Calculated properties

Formula & Space group & System & Method & Remark & Work function [eV] \\
\hline
BaCaPt2Ga2 & P-3m1 & (11-20) surface, 4.4 Å film & DFT (r2SCAN) & - & 3.1 \\
hafnium titanium molybdenum nitride Hf$_{2}$TiMoN$_{2}$ & Amm2, orthorhombic & (010) face, 11.2 Å thick & DFT (PBEsol) & - & 3.8 \\
lanthanum aluminum silicide La$_{3}$Al$_{3}$Si & Imm2, orthorhombic & (010) face, 11.0 Å thick & DFT (r2SCAN) & - & 3.4 \\
lanthanum ruthenium iron silicide La$_{2}$RuFeSi$_{4}$ & Amm2, orthorhombic & (010) face, 8.4 Å thick & DFT (PBEsol) & - & 3.8 \\
PtB & P-3m1 & (11-20) surface, 9.2 Å film & DFT (r2SCAN) & - & 5.1 \\
Fe2CoPtNi2 & P4mm & (110) surface, 3.6 Å film & HISS & - & 4.3 \\
Hf5Fe4Cu & P4/mmm & (110) surface, 8.7 Å film & DFT (r2SCAN) & - & 4.4 \\
La3In2 & Immm & (010) surface, 7.4 Å film & DFT (PBEsol) & - & 4.0 \\
Ca$_{2}$YZn$_{3}$ intermetallic & P4/mmm, tetragonal & (110) face, 5.0 Å thick & DFT (LDA) & - & 3.1 \\
CrCo$_{5}$ intermetallic & Amm2, orthorhombic & (010) face, 3.7 Å thick & DFT (r2SCAN) & doubtful & 4.5 \\
Ta$_{5}$Ru$_{6}$Pt intermetallic & Immm, orthorhombic & (001) face, 19.0 Å thick & hybrid DFT (HSE06) & - & 4.7 \\
Au$_{3}$Ag$_{2}$In$_{2}$ intermetallic & P-1, triclinic & (001) face, 13.2 Å thick & DFT (r2SCAN) & - & 4.0 \\
copper germanide Cu$_{2}$Ge & P4/nmm, tetragonal & (100) face, 9.2 Å thick & hybrid DFT (HSE06) & - & 4.6 \\
barium aluminum silicide BaAl$_{2}$Si$_{2}$ & I4/mmm, tetragonal & (101) face, 16.0 Å thick & DFT (r2SCAN) & - & 4.2 \\
silver tin selenide Ag$_{4}$SnSe$_{5}$ & - & (001) thin film, roughly 8 Å in thickness, outermost Sn sites occupied by Pb & DFT (r2SCAN) & - & 4.7 \\
lanthanum cobalt iridium germanide LaCoIrGe$_{2}$ & I-4m2, tetragonal & (100) face, 6.1 Å thick & hybrid DFT (HSE06) & - & 3.7 \\